{"compound": "trigonal Ga2PAs", "space_group": "P3m1, #156", "system": "-3% biaxial strain in the (10-10) plane, other dimensions held", "method": "PET-OMat-S (machine-learned potential)", "energy difference ΔE with respect to the unstrained lattice [meV/atom]": 21.97, "direction-averaged in-plane stress σ_ip (positive for tension) [GPa]": -5.613}
{"compound": "HfTiS4", "space_group": "P-3m1", "method": "PBE+D3(BJ)", "remark": "without LO-TO splitting", "top zone-centre optical mode [cm^-1]": 358}
{"compound": "gamma-CuI", "system": "-2.25% biaxial strain in the (111) plane, other dimensions held", "method": "PBEsol+D3", "electron effective mass [m0]": 0.17, "measured": "unstrained CuI (F-43m): electron mass = 0.33 m_e (weighted average over directions)"}
{"compound": "tetragonal Tc2Al", "space_group": "I4/mmm, #139", "system": "-1.5% uniaxial strain along [001]", "method": "RPBE", "calculated energy band gap [eV]": 0.0}